Computed values

PBEsol predicts that the v_Ge^0 defect (site 2 of 3) in Sn2Ge3Si7 in P3m1 (simulation box of 36 atoms) has a density of states N(E) averaged over approximately EF ± 0.4 eV of 0.213 states/eV per atom.
PBE+D3 gives a (11-20) slab of Al2PSb in R3m (8.3-Å-thick slab) an ionization potential of 5.10 eV.